Simulation summary

formula, symmetry, functional, remark, result
SrSi, Pnma, r²SCAN, -, unscreened intraband plasma energy 1.95 eV; lowest principal unscreened plasma frequency 1.42 eV; lowest plasmon frequency 11.86 eV; onset of interband transitions 0.34 eV; opaque-surface solar absorptance α_sol 63 %; daylight transmission at 10 nm thickness 33 %
CeEuN₂, R-3m, r²SCAN, -, electron occupation of the 4f subshell per europium atom 6.6; normalized first moment of the occupied Eu 4f projected density of states about EF -0.32 eV; electron occupation of the 2p subshell per nitrogen atom 3.9; normalized first moment of the occupied N 2p projected density of states about EF -2.51 eV
β-Si₃N₄, P6₃/m, r²SCAN, -, average Si Bader charge 3.21 e; average N Bader charge -2.41 e
YMgRhAu, F-43m, r²SCAN, -, average Y Bader charge 1.71 e; average Mg Bader charge 1.57 e; average Rh Bader charge -1.58 e; average Au Bader charge -1.69 e
Hf₅Si₃N, P6₃/mcm, r²SCAN, -, unscreened intraband plasma energy 2.85 eV; lowest principal unscreened plasma frequency 2.40 eV; lowest plasmon frequency 19.25 eV; opaque-surface solar absorptance α_sol 49 %; daylight transmission at 10 nm thickness 25 %; bandwidth of hyperbolic dispersion 0.00 eV
Y₃Pd₄Zn₄, Immm, r²SCAN, -, bandwidth of hyperbolic dispersion 0.00 eV; ⟨ε2^inter⟩ (800–2500 nm) 57
PdSe, P6₃/mmc, r²SCAN, -, imaginary part of the interband dielectric function at 0.5 eV 164; imaginary part of the interband dielectric function at 0.75 eV 58; imaginary part of the interband dielectric function at 1 eV 35; imaginary part of the interband dielectric function at 1.25 eV 20; imaginary part of the interband dielectric function at 1.5 eV 16; imaginary part of the interband dielectric function at 2 eV 11
Li2AlF5, Cmcm, HSE, -, calculated band gap 10.03 eV
CsV3O8, P21/m, r²SCAN, -, dNN(V–O) 1.59 angstrom; dNN(Cs–O) 3.03 angstrom
YBi₃Ru₄O₁₄, R-3m, r²SCAN, -, net magnetization 0.01 μ_B/atom
MnNiIrGa, I-4m2, r²SCAN, -, largest local spin moment inside an integration sphere 3.66 Bohr magnetons
Fr₂AgSbCl₆, Fm-3m, r²SCAN+rVV10, -, highest-frequency Cl NQR line 13.2 MHz
LaMg₅Sn₂, Immm, r²SCAN, -, L* value 80; a* (CIELAB colour) 1; b* value -4; CIELAB chroma C* 5
RaLaBr5, C2/c, r²SCAN+rVV10, -, dNN(La–Br) 3.00 angstrom; dNN(Ra–Br) 3.41 angstrom
Zr₃PdPt₂Al₃, P-62m, r²SCAN, -, electronic density of states at the Fermi level N(EF) 0.25 per eV per atom
UGeTe, I4/mmm, r²SCAN, -, average U Bader charge 1.56 e; average Ge Bader charge -0.65 e; average Te Bader charge -0.92 e
Y₁₀Si₆B, P-31m, r²SCAN, -, bare plasma frequency ωpl 1.41 eV; rms electron group velocity at EF 1.97 ×10⁵ m/s; product of electrical resistivity ρ and carrier mean free path λ 54.6 ×10⁻¹⁶ Ω m²; minimum unscreened plasma frequency 1.19 eV; largest principal value of ωp 1.78 eV; ρλ along the most favorable axis 35.7 ×10⁻¹⁶ Ω m²
CsOsOBr₄, C2/m, r²SCAN+rVV10, -, dNN(Os–O) 1.88 angstrom; dNN(Os–Br) 2.48 angstrom; dNN(Cs–Br) 3.50 angstrom
Sc₂C, P6₃/mmc, r²SCAN, elastically unstable, D_calc 3.13 g/cc
(NH₄)₂C₄O₄, C2/m, r²SCAN+rVV10, -, CBM effective mass 2.10 m_0
Ba₂AgP₃, Fmmm, r²SCAN+rVV10, -, EFG Vzz (Ag) -14.9 ×10²¹ V/m²; ηQ(Ag) 0.83
BiPuO4, I41/amd, r²SCAN, -, formation energy from the elements -2.31 eV per atom
Rb₃TlZn₂F₈, P-3m1, r²SCAN shifted to the HSE06 gap, -, "energy at which direct absorption first reaches 1 per micrometre 5.50 eV; calculated onset–gap separation (E_onset − E_gap) 0.28 eV; energy at which direct absorption first reaches 10 per micrometre 5.53 eV; α_dir(589 nm) 0.00 per μm; ideal solar cell efficiency η (thickness L = 0.5 μm, direct absorption) 0.0 %"
MgPd2Ag, P4/mmm, r²SCAN, -, Re εr at 633 nm wavelength -4.7; ε2 at 633 nm 19